Compound  Symmetry  Case  Functional  Result
Al17O21N3  No. 1  Al vacancy (VAl), Wyckoff site 1a, x = 0.0, y = 1.0, z = 0.51  DFT-HSE06  transition level above valence band (-2/-3) 2.07 eV; transition level below conduction band (-2/-3) 3.80 eV
ferroelectric orthorhombic hafnium oxide  -  Si substitutional on Hf paired with an O vacancy (SiHf–VO)  PBE0  binding energy (positive if they attract) (Si_Hf(0) + v_O(+2) → Si_Hf–v_O(+2)) 1.41 eV; binding energy (positive if they attract) (Si_Hf(0) + v_O(+1) → Si_Hf–v_O(+1)) 1.06 eV; binding energy (positive if they attract) (Si_Hf(0) + v_O(0) → Si_Hf–v_O(0)) 0.64 eV; binding energy (positive if they attract) (Si_Hf(-1) + v_O(0) → Si_Hf–v_O(-1)) 0.87 eV; binding energy (positive if they attract) (Si_Hf(-2) + v_O(0) → Si_Hf–v_O(-2)) 0.93 eV; binding energy (positive if they attract) (Si_Hf(-2) + v_O(-1) → Si_Hf–v_O(-3)) 1.05 eV